## beta-gallium sesquioxide (C2/m, #12), N dopant on an O site complexed with Li at an interstitial site, charge +1, spin 1/2, on the O site with 3 Ga at a mean 1.87 Å, about C1 symmetry, nucleus: Ga with 3 O at 1.83 to 1.86 Å and 1 N at 1.89 Å, 1.89 Å from the atom with the most spin
PBEsol on HSE06 geometries results
remark: the isotropic part lacks core polarization
Fermi contact term for ⁶⁹Ga: -114 MHz
b(⁶⁹Ga) (axial hf term, A∥ = a + 2b): 2.75 MHz

## wurtzite gallium mononitride (P6_3mc, #186), Mg dopant on a Ga site complexed with a Zn dopant on a Ga site, charge -1, spin 1/2, about C1 symmetry, nucleus: Ga with 4 N at 1.94 to 1.96 Å, 4.86 Å from the atom with the most spin
r²SCAN on HSE06 geometries results
remark: the isotropic part lacks core polarization; in a test radical the isotropic part was over 25% off the all-electron value
Fermi contact term for ⁶⁹Ga: -26.4 MHz
b(⁶⁹Ga) (axial hf term, A∥ = a + 2b): 3.70 MHz

## cubic gallium monophosphide, Mn dopant on a Ga site, charge 0, spin 2, about C3v symmetry, nucleus: Ga with 4 P at 2.36 to 2.37 Å, 3.86 Å from the atom with the most spin, mean of 3 alike
r²SCAN on HSE06 geometries results
remark: the isotropic part lacks core polarization; in a test radical the isotropic part was over 25% off the all-electron value
Fermi contact term for ⁶⁹Ga: 21.1 MHz
b(⁶⁹Ga) (axial hf term, A∥ = a + 2b): 0.96 MHz

## zinc-blende gallium monoarsenide, O dopant on an As site complexed with a Sn dopant on a Ga site, charge +1, spin 1/2, about C3v symmetry, nucleus: Ga with 4 As at 2.45 to 2.46 Å, 8.11 Å from the atom with the most spin, mean of 3 alike
PBEsol on HSE06 geometries results
remark: this charge is never the stable one; the isotropic part lacks core polarization
Fermi contact term for ⁶⁹Ga: 12.3 MHz
b(⁶⁹Ga) (axial hf term, A∥ = a + 2b): 1.73 MHz